Calculated properties

[HISS] O substituted for the threefold N of a dangling bond backed by two Ga and one Al, near the interface of Si₃N₄ with the polar faces of Al₀.₂₅Ga₀.₇₅N, 1.1 Å deep in Al₀.₂₅Ga₀.₇₅N, interface 2, N-face (0001̄) Al₀.₂₅Ga₀.₇₅N/Si₃N₄ (remark: one site in one model; shallow levels aren't counted): defect charge q stable over the whole Al₀.₂₅Ga₀.₇₅N bandgap = 0.00 e
[RPBE//rev-vdW-DF2] HCOO adsorbed on the (211) face of rhodium with an existing adlayer of 1.7 acac/nm², 1.78 nm² cell, acac: acetylacetonate (remark: the same calculation in rev-vdW-DF2 missed its lab check on clean surfaces): formation energy relative to H₂O(g), CH₄(g) and H₂(g) = 1.51 eV
[r²SCAN+rVV10//rev-vdW-DF2] SiH₃N(CH₃)₂ on the Co/Si-terminated (100) surface of CoSi at an initial N(CH₃)₂ coverage of 3.4 nm⁻², slab cell with a surface area of 1.17 nm² (remark: the same calculation in rev-vdW-DF2 missed its lab check on clean surfaces; the layer rearranges into a higher form than its reference, and a lower one may exist; it may split as it lands; the slab's lower magnetic state isn't used): E_ads (negative if bound) = -1.50 eV
[HSE06 on r²SCAN geometries] amorphous In-Ga-O with In:Ga = 1:1, O atom (bonded to 2 In and 1 Ga; 2.95 Å from the defect) at an O vacancy (charge +2; the missing O was bonded to 3 In and 1 Ga; nearest metals In at 2.1 Å, Ga at 2.2 Å, In at 2.3 Å, In at 2.6 Å and Ga at 3.4 Å) (remark: such values missed their lab check; a learned potential made the glass): oxygen-17 quadrupolar coupling C_Q = 5.24 MHz
[DD-r²SCAN] cubic BAs, Si_B–V_B center, most favourable atomic arrangement for each defect charge (remark: not checked against measurements): (-1/-2) CTL above the VBM = 1.23 eV, shift per unit pressure of the (-1/-2) defect level measured from the valence band edge, ET − EV = 2 meV/GPa, d(EC − ET)/dp, -1/-2 level = -8 meV/GPa
[ωB97X-D3(BJ)] the product complex of the gas-phase ligand exchange Sn(N(CH3)2)4 + Al(CH3)3 → Sn(N(CH3)2)3(CH3) + Al(N(CH3)2)(CH3)2, singlet: distance between the Al and N atoms that become bonded in the reaction = 1.91 angstrom, bond order (Mayer) of the Al–N bond formed on going from reactants to products = 0.67
[HSE06] Si dangling bond (Si_2O≡Si•) near the interface of the HfO₂/SiO₂ stack with Si(001) (model 2), 0.5 Å into the Si from interface 1, the upper (001) face of Si against SiO2, total charge 0, reaction: Si• + NH3 → Si-NH2 + H (remark: one path at one site in one model; the bonds that change differ from those named; the released atom ends up bonded, not free; not checked against measurements): transition-state energy relative to the isolated neutral dangling bond and gas-phase NH₃ = 0.04 eV, energy of the final state with respect to the neutral dangling bond plus free NH₃ = -1.40 eV
[LAK on r²SCAN geometries] amorphous In-Zn-O with In:Zn = 1:5, Zn atom (bonded to 4 O at 1.89 to 2.09 Å), quenched structure 5, no defects (remark: such values missed their lab check; a learned potential made the glass): electric quadrupole interaction constant C_Q(⁶⁷Zn) = -21.9 MHz
[r²SCAN+rVV10] polar orthorhombic (Pca21) ZrO2 with La on 9.38% of the cation sites and V on 9.38% of the cation sites, stress-free, one quasi-random Zr26La3V3O64 cell, uniform polarization reversal with oxygen crossing the cation planes, through Pbcm (remark: not checked against measurements; the polar phase is strongly distorted): polarization reversal barrier = 95.6 meV per formula unit, E_reversed − E_initial (dopants fixed in place) = 19.0 meV per formula unit, spontaneous polarization Ps (half the switched charge along c) = 83.6 μC/cm²
[r2SCAN] Ag at the coincidence interface of Mo(110) with β-Si3N4(0001), one solute atom per 1.05 nm², matched at 15:2 surface cells, rotated by 19.5°, Si3N4 strained by 3.6% and 1.5% (remark: not checked against measurements; an idealized interface, with no sites tried inside the Si3N4; the fracture surfaces are metastable; the parted face has a broken bond, near which the guest sits; includes a transfer of charge that parted faces wouldn't have): free-surface segregation energy, solute on the Si₃N₄ fracture surface, referenced to a substitutional site in bulk molybdenum (negative if bound) = -2.08 eV
[r²SCAN + T-matrix and Boltzmann transport] zinc-blende GeSi, Rh_Si defect, modeled as ordered, uncharged defects at 1E20/cm³, 1 unpaired e⁻ each (remark: this method missed its lab check; leaves out scattering by the defect's spin or reorientation; rough, as its electronic state depends on the k-points; the real, disordered material conducts heat much less well): lattice thermal conductivity κL at 200 K = 35.3 W/(m K), lattice thermal conductivity κL at 400 K = 23.6 W/(m K), lattice thermal conductivity κL at 600 K = 18.9 W/(m K)
[LAK on r²SCAN geometries] Sn-substituted InAlP₂ (P-4m2, 6.25% of In atoms replaced, dopant density 6.8×10²⁰ cm⁻³), ordered alloy, periodically repeated neutral dopants, lattice constants fixed at the undoped r2SCAN values, no SOC (remark: not checked against measurements; its carriers are neither clearly free nor bound): magnetic moment per impurity atom = 0.92 μ_B, on-site magnetic moment of tin = 0.14 μ_B, local magnetic moment on the neighbors of Sn = 0.25 μ_B
[r²SCAN+rVV10] adsorbed Ru monomer on compressively strained Pt(111) (3%, biaxial): shortest distance to an Pt atom at the most stable adsorption site = 2.49 angstrom, had at the global-minimum site (zero at the clean surface's outermost atom) = 1.94 angstrom, Bader charge in the ground-state adsorption site = 0.57 e, absolute value of the Hirshfeld-projected spin moment on the adatom, most stable site = 2.90 μ_B, E_hcp − E_fcc = 0.063 eV
[r2SCAN] B_C near the interface of SiO₂ with the polar (0001) and (000-1) faces of 4H-SiC, within the 4H-SiC layer, 1.3 Å from its Si-polar (0001) face adjoining SiO₂ at interface 1, site bonded to 4 Si (remark: one site in one model; shallow levels aren't counted): lowest-formation-energy charge state with the Fermi level at the valence band edge of 4H-SiC = 0.00 e, stable charge q for a Fermi energy at the 4H-SiC conduction-band edge = -1 e
[transition-state theory on PBEsol with r²SCAN+rVV10's prefactor] isolated Mg adatom at the B-type step (triangular microfacet) on Al(111) (remark: the same calculation in r2SCAN+rVV10 missed its lab check on barriers): jump rate per path over the step edge to the lower terrace at 25 °C = 2.9e+09 s⁻¹, jump rate per path over the step edge to the lower terrace at 100 °C = 1.1e+10 s⁻¹, jump rate per path over the step edge to the lower terrace at 250 °C = 4.6e+10 s⁻¹
[r²SCAN ΔSCF on r²SCAN+rVV10 geometries] bare, unpassivated (101) surface of the anatase polymorph of TiO₂, surface Ti atom (bonded to 5 O, and to O of the adsorbate; 0.8 Å below the adsorbate-free surface's top heavy atom) beside adsorbed atomic O, at a coverage of 0.86/nm² (remark: its calibration, in a metal, may not carry over; less sure for a transition metal in a compound): Ti 2p3/2 core ionization energy (relative to the vacuum level of the surface with no adsorbate, calibrated using one experimental peak) = 463.25 eV